Q: What does DFT-r2SCAN give for GaVO4 (01-12) (No. 152)?
A: The r2SCAN molecular adsorption energy of CH4 is -0.12 eV.

Q: What does DFT-r2SCAN give for Zn2Si5O12 (100) (No. 3)?
A: The r2SCAN molecular adsorption energy of CH4 is -0.18 eV.

Q: What does DFT-r2SCAN give for the (331) surface of ThCu4Zn (F-43m)?
A: The r2SCAN molecular adsorption energy of CH4 is -0.22 eV.

Q: What does DFT-r2SCAN give for Zn2TiON2 (010) (No. 36)?
A: The r2SCAN molecular adsorption energy of CH4 is -0.56 eV.

Task: estimate the DFT-r2SCAN result for the (101) surface of TiNi8InGa6 (P4/mmm).
Answer: r2SCAN molecular adsorption energy of CH4 -0.24 eV

Task: estimate the DFT-r2SCAN result for TiW2O6 (11-1) (No. 14).
Answer: r2SCAN molecular adsorption energy of CH4 -0.57 eV

Q: What does DFT-r2SCAN give for Sc3Hf2Sn3 (0001) (No. 193)?
A: The r2SCAN molecular adsorption energy of CH4 is -0.26 eV.

Task: estimate the DFT-r2SCAN result for Zn7HfTaO4N5 (010) (No. 9).
Answer: r2SCAN molecular adsorption energy of CH4 -0.55 eV

Q: What does DFT-r2SCAN give for Co18Ni14IrCu11 (0001) (No. 160)?
A: The r2SCAN molecular adsorption energy of CH4 is -0.07 eV.

Q: What does DFT-r2SCAN give for Ir2VO6 (110) (No. 136)?
A: The r2SCAN molecular adsorption energy of CH4 is -0.57 eV.

Task: estimate the DFT-r2SCAN result for SrO (11-212) (No. 194).
Answer: r2SCAN molecular adsorption energy of CH4 -0.20 eV

Q: What does DFT-r2SCAN give for Sm3BeAlO7 (11-20) (No. 173)?
A: The r2SCAN molecular adsorption energy of CH4 is -0.31 eV.

Task: estimate the DFT-r2SCAN result for the (110) surface of Sc2CoGa (P4/mmm).
Answer: r2SCAN molecular adsorption energy of CH4 -0.15 eV

Task: estimate the DFT-r2SCAN result for Cr2Ta2S7 (0001) (No. 143).
Answer: r2SCAN molecular adsorption energy of CH4 -0.35 eV

Task: estimate the DFT-r2SCAN result for CaPt2As (201) (No. 62).
Answer: r2SCAN molecular adsorption energy of CH4 -0.22 eV

Task: estimate the DFT-r2SCAN result for Na26Li2Mg24RhBi25 (010) (No. 3).
Answer: r2SCAN molecular adsorption energy of CH4 -0.10 eV

Task: estimate the DFT-r2SCAN result for the (100) surface of Co2GaSb (C2/m).
Answer: r2SCAN molecular adsorption energy of CH4 -0.29 eV

Task: estimate the DFT-r2SCAN result for the (010) surface of MgZn3O4 (Pmn21).
Answer: r2SCAN molecular adsorption energy of CH4 -0.19 eV

Task: estimate the DFT-r2SCAN result for Pd27Te5 (110) (No. 216).
Answer: r2SCAN molecular adsorption energy of CH4 -0.16 eV

Task: estimate the DFT-r2SCAN result for Lu2Ni2In (010) (No. 65).
Answer: r2SCAN molecular adsorption energy of CH4 -0.11 eV

Task: estimate the DFT-r2SCAN result for LaBeGe (10-12) (No. 194).
Answer: r2SCAN molecular adsorption energy of CH4 -0.19 eV

Task: estimate the DFT-r2SCAN result for the (001) surface of Mg3Al2Si3N8 (P21).
Answer: r2SCAN molecular adsorption energy of CH4 -0.29 eV

Task: estimate the DFT-r2SCAN result for the (101) surface of Ca2NH (Pnma).
Answer: r2SCAN molecular adsorption energy of CH4 -0.16 eV

Task: estimate the DFT-r2SCAN result for the (130) surface of CaAl2O4 (Cmcm).
Answer: r2SCAN molecular adsorption energy of CH4 -0.14 eV

Task: estimate the DFT-r2SCAN result for Ag2HgGeTe3Se (010) (No. 8).
Answer: r2SCAN molecular adsorption energy of CH4 -0.11 eV

Task: estimate the DFT-r2SCAN result for LuCo2B2 (001) (No. 139).
Answer: r2SCAN molecular adsorption energy of CH4 -0.24 eV

Q: What does DFT-r2SCAN give for ThCu4Ag (311) (No. 216)?
A: The r2SCAN molecular adsorption energy of CH4 is -0.25 eV.

Q: What does DFT-r2SCAN give for the (131) surface of PrRhGe2 (Cmcm)?
A: The r2SCAN molecular adsorption energy of CH4 is -0.23 eV.

Q: What does DFT-r2SCAN give for the (10-10) surface of Ca2IrGa3 (P63/mmc)?
A: The r2SCAN molecular adsorption energy of CH4 is -0.15 eV.

Q: What does DFT-r2SCAN give for ZrPtGa (11-22) (No. 190)?
A: The r2SCAN molecular adsorption energy of CH4 is -0.26 eV.

Task: estimate the DFT-r2SCAN result for PtIn16Sb15 (100) (No. 119).
Answer: r2SCAN molecular adsorption energy of CH4 -0.14 eV

Q: What does DFT-r2SCAN give for Y5Ni3 (010) (No. 63)?
A: The r2SCAN molecular adsorption energy of CH4 is -0.10 eV.